Crystal	Space group	Method	Remark	Result
V2SrO6	Pnma	r²SCAN	-	linear thermal expansion coefficient αa at 300 K 6.7 10⁻⁶/K; αb (300 K) 9.3 10⁻⁶/K; c-axis CTE at 300 K 17.7 10⁻⁶/K
zinc-blende AlN	-	r²SCAN	signs depend on the cell's orientation	piezoelectric coefficient e14 0.51 C m⁻²
Th(NO3)2(OH)2·2H2O	C2/c	r2SCAN+rVV10	-	vib. free energy (50 K) 161 meV atom⁻¹; vib. free energy (100 K) 160 meV atom⁻¹; vib. free energy (200 K) 152 meV atom⁻¹; vib. free energy (298 K) 138 meV atom⁻¹; vib. free energy (600 K) 70 meV atom⁻¹; vib. free energy (1000 K) -64 meV atom⁻¹
orthorhombic TlI	-	r2SCAN+rVV10	-	heat capacity per unit mass at constant volume and 298 K 0.150 J/(g K)
LaBaSi4N7	P63mc	r²SCAN	-	average vibrational frequency of the barium atoms 102 1/cm; average vibrational frequency of the lanthanum atoms 143 1/cm; average vibrational frequency of the silicon atoms 494 1/cm; average vibrational frequency of the nitrogen atoms 576 1/cm
Ir2Y2O7	Fd-3m	r²SCAN	-	net magnetization 0.18 T; spin polarization at EF -88 %
Cr3AlZn2Se8	R-3m	r²SCAN	-	mean force-constant self-term for Zn 90 N/m; mean force-constant self-term for Al 119 N/m; mean force-constant self-term for Cr 175 N/m; mean force-constant self-term for Se 139 N/m
Sn2Sr3O7	I4/mmm	HSE06	-	electronic part of the relative permittivity (εel) 3.58; refractive index 1.89; Δn 0.011; sub-bandgap reflectance 0.095; electronic polarisability 18.8 Å³ per formula unit